Simulation summary

Crystal & System & Method & Remark & Net Ru growth per cycle (100 °C) [atoms/nm²] & Net Ru growth per cycle (200 °C) [atoms/nm²] & Net Ru growth per cycle (300 °C) [atoms/nm²] & Net Ru growth per cycle (400 °C) [atoms/nm²] \\
\hline
thermal atomic layer deposition of ruthenium on the Ru(10-11) surface with Ru(tmm)(CO)$_{3}$ followed by O$_{2}$ and then H$_{2}$ & doses: 10 Pa for 2 s then 100 Pa for 10 s then 100 Pa for 10 s, with 5 s purges, tmm: trimethylenemethane & a mean-field microkinetic model on optB88-vdW//rev-vdW-DF2 (worse than guessing on published processes) & this model missed its lab check; the model has no sink for the precursor's carbon, so any that stays limits growth; saturation is unsure, as dense layers rebuild the surface; self-limited growth & 2.5 & 3.9 & 4.1 & 4.3 \\